{"formula": "RuAl2", "sg": "Fddd", "case": "In substituting for Ru, 1 in 8", "xc": "r2SCAN", "energy of substitution [eV]": 5.23}